crystal & symmetry & theory & remark & formation enthalpy [eV/atom] \\
\hline
CsClF & I4/mmm & r2SCAN meta-GGA & - & -2.02 \\
HfPdGa2 & P4/mmm & N12 & - & -0.64 \\
rhombohedral Ga$_{2}$Y$_{2}$ScN$_{5}$ & No. 160 & vdW-DF2 & doubtful: it includes the strain energy of another functional's geometry & -1.21 \\
rhombohedral Al$_{2}$In$_{3}$N$_{3}$As$_{2}$ & No. 160 & PET-OMat-S (machine-learned potential) & - & -0.11 \\